YPdSb2 in P4/nmm, 121Sb Mössbauer spectrum; r2SCAN meta-GGA; ⟨δ⟩ relative to InSb: -0.23 mm/s
rubidium indium antimonide Rb3In2Sb3 in No. 63, 121Sb nuclear gamma resonance (NGR) spectrum; r²SCAN+rVV10; ⟨δ⟩ relative to InSb: -0.09 mm/s
strontium palladium copper antimonide Sr2PdCu4Sb3 in No. 115, 121Sb nuclear gamma resonance (NGR) spectrum; r2SCAN meta-GGA; ⟨δ⟩ relative to InSb: 1.52 mm/s
calcium silver gold antimonide Ca2AgAuSb2 in No. 6, 121Sb nuclear gamma resonance (NGR) spectrum; r²SCAN+rVV10; ⟨δ⟩ relative to InSb: 0.91 mm/s